[DD-r²SCAN + one-dimensional multiphonon theory with HSE06 coupling] 4H-SiC, Si_{C}-Mg_{Si}, on the quasi-cubic site of C and the quasi-cubic site of Si, net spin 1 μB at charge +3 and 2 μB at charge +2 (remark: it has rearranged away from the named sites; one charge is never the lowest (negative U); one vibration describes it poorly; from an extrapolated curve; the repulsion is overstated; depends on where the coupling is taken; such values missed their lab check badly, and real capture can be far faster): hole-capture cross section of the +2 charge state at 300 K, direct multiphonon process = 4e-24 cm²
[r²SCAN + one-dimensional multiphonon theory with HSE06 coupling] low quartz (SiO2), F_{i}, net spin 0 μB at charge +1 and 1 μB at charge 0, in a metastable form at charge 0 (remark: the same atoms are lower as another defect; such values missed their lab check badly, and real capture can be far faster): hole-capture cross section of the 0 charge state at 300 K, direct multiphonon process = 1.2e-22 cm²
[DD-r²SCAN + one-dimensional multiphonon theory with HSE06 coupling] monoclinic ZrO2, Tc_{Zr}, net spin 1 μB at charge +2 and 2 μB at charge +1 (remark: the host also self-traps holes; such values missed their lab check badly, and real capture can be far faster): hole-capture cross section of the +1 charge state at 300 K, direct multiphonon process = 1.8e-18 cm²
[HSE06 + one-dimensional multiphonon theory] wurtzite GaN [P63mc], Sc on Ga's site next to interstitial N, net spin 2 μB at charge +1 and 1 μB at charge 0 (remark: from an extrapolated curve; such values missed their lab check badly, and real capture can be far faster): hole-capture cross section of the 0 charge state at 300 K, direct multiphonon process = 4e-15 cm², hole-capture cross section of the 0 charge state at 150 K, direct multiphonon process = 4.5e-15 cm², hole-capture cross section of the 0 charge state at 450 K, direct multiphonon process = 4e-15 cm², Cp (300 K, direct multiphonon capture, defect charge q = 0 before capture) = 4e-08 cm³/s, local Arrhenius activation energy of the cross-section for capturing a hole at charge 0, near 300 K = 0.00 eV
[DD-r²SCAN + one-dimensional multiphonon theory with HSE06 coupling] zinc-blende GaAs [F-43m], As on Ga's site next to a vacancy of Ga, net spin 0 μB at charge -1 and 1 μB at charge -2 (remark: such values missed their lab check badly, and real capture can be far faster): direct nonradiative multiphonon electron capture cross section at T = 300 K, initial charge state -1 = 6.6e-15 cm²
[HISS + one-dimensional multiphonon theory with HSE06 coupling] monoclinic HfO2 [P21/c], Si on Hf's site next to a vacancy of O, on the O site with 3 Hf neighbours at a mean 2.08 Å, net spin 0 μB at charge 0 and 1 μB at charge -1 (remark: one vibration describes it poorly; the carrier changes its orbital on the way; from an extrapolated curve; near or past the s-wave limit, so it only shows fast capture; such values missed their lab check badly, and real capture can be far faster): direct nonradiative multiphonon electron capture cross section at T = 300 K, initial charge state 0 = 1.5e-14 cm²
[HSE06 + one-dimensional multiphonon theory] alpha-quartz GeO2 [P3_121], Hf_{Ge}, net spin 1 μB at charge +1 and 0 μB at charge 0 (remark: from an extrapolated curve; such values missed their lab check badly, and real capture can be far faster): hole-capture cross section of the 0 charge state at 300 K, direct multiphonon process = 2e-17 cm², hole-capture cross section of the 0 charge state at 150 K, direct multiphonon process = 1.5e-18 cm², hole-capture cross section of the 0 charge state at 450 K, direct multiphonon process = 6.9e-17 cm², Cp (300 K, direct multiphonon capture, defect charge q = 0 before capture) = 7.3e-11 cm³/s, local Arrhenius activation energy of the cross-section for capturing a hole at charge 0, near 300 K = 0.09 eV
[r²SCAN + one-dimensional multiphonon theory with HSE06 coupling] monoclinic Ga2O3, Va_{O}-C_{O}, on the O site with 3 Ga neighbours at a mean 1.91 Å and the O site with 4 Ga neighbours at a mean 2.01 Å, net spin 0 μB at charge 0 and 1 μB at charge -1 (remark: one charge is never the lowest (negative U); one vibration describes it poorly; from an extrapolated curve; such values missed their lab check badly, and real capture can be far faster): direct nonradiative multiphonon electron capture cross section at T = 300 K, initial charge state 0 = 4.9e-23 cm²